First-principles data

- monoclinic In3N2P [Cc], Se replacing P (SeP), 1 of 6 replaced: hybrid DFT (HSE06) (remark: doubtful: it includes the strain energy of another functional's geometry) energy of substitution -0.2 eV
- rhombohedral rubidium potassium hydride Rb4KH5 [R-3m], Ca replacing Rb (CaRb) (site 2 of 2), 1 of 12 replaced: SevenNet-0 (machine-learned potential) energy of substitution -1.0 eV
- trigonal iron silicide Fe2Si [P-3m1], Pt replacing Si (PtSi), 1 of 12 replaced: DFT (PBEsol) energy of substitution 2.2 eV
- rhombohedral Hf2CSb [R-3m], P replacing C (PC), 1 of 7 replaced: PET-OMat-S (machine-learned potential) energy of substitution 0.0 eV
- rhombohedral niobium gold nitride Nb3AuN [R-3m], In replacing Au (InAu), 1 of 7 replaced: hybrid DFT (HSE06) energy of substitution 0.5 eV
- beta-Nb2C, Lu replacing Nb (LuNb), 1 of 18 replaced: r2SCAN+SOC energy of substitution 1.0 eV
- hexagonal lanthanum nickel silicide LaNi6Si4 [P-6m2], Ga replacing Si (GaSi) (9-fold site), 1 of 12 replaced: r2SCAN+rVV10 energy of substitution 0.8 eV
- monoclinic indium aluminum selenide InAlSe2 [Cc], As replacing Se (AsSe) (site 2 of 2), 1 of 16 replaced: TM (remark: doubtful: it includes the strain energy of another functional's geometry) energy of substitution 1.4 eV
- Ga4Al3P7 [Imm2], Pb substituting for Ga (site 2 of 2), 1 in 8: DFT-LDA (remark: doubtful: it includes the strain energy of another functional's geometry) energy of substitution 2.1 eV
- triclinic zirconium nickel phosphide Zr2Ni2P3 [P-1], Au replacing Ni (AuNi) (site 1 of 2), 1 of 8 replaced: DFT (r2SCAN) energy of substitution 1.8 eV
- Ti3PtSi4 [Pm], Ta substituting for Ti (site 3 of 3), 1 in 12: hybrid DFT (HSE06) (remark: doubtful: it includes the strain energy of another functional's geometry) energy of substitution 0.6 eV
- monoclinic Zr2S3Te [C2/m], Sb replacing S (SbS) (site 2 of 3), 1 of 18 replaced: PET-OMat-S+D3(BJ) (machine-learned potential) energy of substitution 2.7 eV
- trigonal hafnium titanium niobium nitride HfTi4NbN6 [P3m1], Sn replacing Ti (SnTi) (site 1 of 4), 1 of 16 replaced: hybrid DFT (HSE06) (remark: doubtful: it includes the strain energy of another functional's geometry) energy of substitution 7.5 eV
- Ag3BiSe4 [C2/m], S substituting for Se (next to 4 Ag and 2 Bi), 1 in 16: mBEEF (remark: doubtful: it includes the strain energy of another functional's geometry) energy of substitution 0.1 eV
- SnGeSi6 [Pmm2], C substituting for Ge, 1 in 4: DFT (r2SCAN) energy of substitution 1.7 eV
- Ru2O5 [C2/c], C substituting for O (site 3 of 3), 1 in 20: DFT (PBEsol) energy of substitution 4.5 eV
- monoclinic platinum palladium silicide PtPdSi [Pm], Co replacing Pt (CoPt) (site 1 of 3), 1 of 12 replaced: PET-OMat-S (machine-learned potential) energy of substitution 0.6 eV
- hexagonal CdSe, Hg replacing Cd (HgCd), 1 of 18 replaced: hybrid DFT (HSE06) energy of substitution 0.9 eV
- cubic W [Im-3m], substitutional Bi dopant (BiW), 1 of 32 replaced: DFT-LDA (remark: doubtful: it includes the strain energy of another functional's geometry) energy of substitution 3.3 eV
- L12 Ir3Ti [Pm-3m], Pt replacing Ti (PtTi), 1 of 8 replaced: hybrid DFT (HSE06) energy of substitution 4.3 eV
- tetragonal cadmium indium oxide CdIn2O4 [I4_1/amd], Mg replacing Cd (MgCd), 1 of 4 replaced: r2SCAN+rVV10 energy of substitution -3.0 eV
- monoclinic ScSbO4 [C2/c], N replacing O (NO) (next to 2 Sb and 1 Sc), 1 of 16 replaced: DFT-LDA (remark: doubtful: it includes the strain energy of another functional's geometry) energy of substitution 5.1 eV
- orthorhombic P4N6O [Pnnm], Ge replacing P (GeP) (next to 4 N), 1 of 16 replaced: DFT (PBEsol) energy of substitution 3.4 eV
- tetradymite-type Sb2SeTe2, Ag replacing Sb (AgSb), 1 of 14 replaced: r2SCAN+D3(BJ) (remark: doubtful) energy of substitution 0.8 eV